First-principles data

- Ba2LaCu3O7 (P4mm): DFT-r2SCAN atomic volume 13.8 Å3/atom
- V$_2$WAl (Ama2): DFT-r2SCAN principal component of the electric field gradient at the tungsten site 29.3 ×10²¹ V/m², (V$_{xx}$ − V$_{yy}$)/V$_{zz}$ at the W site 0.13, principal component of the electric field gradient at the aluminum site 0.55 ×10²¹ V/m², (V$_{xx}$ − V$_{yy}$)/V$_{zz}$ at the Al site 0.32, magnitude of the Al quadrupole coupling constant 1.94 MHz, maximum aluminum nuclear quadrupole resonance (NQR) frequency 0.572 MHz
- Y$_4$PtPTe$_2$ (P2/m): r²SCAN+rVV10 DOS at E$_F$ with SOC 0.53 per eV per atom
- Cu7Ag (P4/mmm): DFT-r2SCAN minimum Cu–Cu interatomic distance 2.50 Å, minimum Ag–Ag interatomic distance 2.64 Å
- RbZnMnCl$_5$ (C2/c): r²SCAN+U+rVV10 electron effective mass m* 0.53 m_0
- Y$_2$MnSn$_2$ (C2/m): DFT-r2SCAN principal component of the electric field gradient at the manganese site 2.14 ×10²¹ V/m², (V$_{xx}$ − V$_{yy}$)/V$_{zz}$ at the Mn site 0.73, magnitude of the Mn quadrupole coupling constant 17.1 MHz, maximum manganese nuclear quadrupole resonance (NQR) frequency 4.74 MHz
- Ta$_3$SiC (Cmcm): DFT-r2SCAN Ta 5d PDOS at E$_F$ (states/eV/Ta atom) 0.56, Si 3p PDOS at E$_F$ (states/eV/Si atom) 0.10, C 2p PDOS at E$_F$ (states/eV/C atom) 0.12
- Co$_5$Si$_3$ (P6$_3$/mcm): DFT-r2SCAN principal component of the electric field gradient at the silicon site 3.36 ×10²¹ V/m², (V$_{xx}$ − V$_{yy}$)/V$_{zz}$ at the Si site 0.18